{"formula": "monoclinic HfO2", "sg": "P21/c", "case": "interstitial Fe, charge -1, spin 1/2, about C1 symmetry, nucleus: Fe with 4 O at 1.95 to 2.20 Å and 5 Hf at 2.55 to 2.74 Å, part of the defect and with the most spin", "xc": "hybrid DFT (HSE06)", "remark": "transition-metal guests' couplings missed their lab check; the orbital term is left out, and may be large", "⁵⁷Fe hyperfine coupling constant A1 (principal values A1, A2, A3 in order of increasing magnitude) [MHz]": -21.6, "principal component of the ⁵⁷Fe hyperfine tensor (second largest in magnitude) [MHz]": -28.1, "⁵⁷Fe hyperfine A-tensor principal value (largest in magnitude) [MHz]": -53.3, "core-polarization contribution to the ⁵⁷Fe isotropic hyperfine coupling constant [MHz]": -53.0}
{"formula": "diamond cubic Si", "sg": "Fd-3m", "case": "Sn-Fe pair (Sn_Si–Fe_i), charge +1, spin 3/2, about C2v symmetry, nucleus: Fe with 9 Si at 2.42 to 2.79 Å and 1 Sn at 2.76 Å, part of the defect and with the most spin", "xc": "hybrid DFT (HSE06)", "remark": "transition-metal guests' couplings missed their lab check; the orbital term is left out, and may be large", "⁵⁷Fe hyperfine coupling constant A1 (principal values A1, A2, A3 in order of increasing magnitude) [MHz]": -10.9, "principal component of the ⁵⁷Fe hyperfine tensor (second largest in magnitude) [MHz]": -13.2, "⁵⁷Fe hyperfine A-tensor principal value (largest in magnitude) [MHz]": -18.9, "core-polarization contribution to the ⁵⁷Fe isotropic hyperfine coupling constant [MHz]": -30.0}